Simulation summary

## Gd2CBr in P63/mmc
DFT-r2SCAN results
energy of formation: -1.12 eV per atom